Simulation summary

Crystal, Symmetry, Functional, Remark, Formation enthalpy [eV/atom]
triclinic Al₄SeS₃Cl₄, P1, revTPSS, doubtful: it includes the strain energy of another functional's geometry, -1.26